First-principles data

With r2SCAN+rVV10, we obtain for the etch step F2(g) → F (on a further Ge) + F (on a further H), with the surface's Ge-Ge and Ge-H parted, which frees HF, with the surface's Ge-Ge formed (the first reaction of F2 near the Ge-Ge back bond of (*Ge)(*GeH)GeF2; once the site has reacted with 1 HF) on Ge(110), with one H on each top Ge atom (1.36 nm² cell) (remark: the saddle may be that of another motion) a TS bond distance of the F–F bond cleaved in the reaction of 1.41 Å.